Simulation summary

With PBEsol (partly with r²SCAN force constants) + T-matrix and Boltzmann transport, we obtain for magnesium on the carbon site (Mg_C) in 3C-silicon carbide in F-43m (1E20 defects/cm3 of charge +4, Mg shifted off its lattice site (interstitial-like, adjacent vacancy), phonon scattering by carriers not included) (remark: the same calculation in r2SCAN missed its lab check on dopants that give free carriers; may not be converged in the phonon mesh; from a small supercell, whose images affect the defect strongly) a lattice thermal conductivity at 300 K with defect scattering from the mass difference only of 431 W m⁻¹ K⁻¹.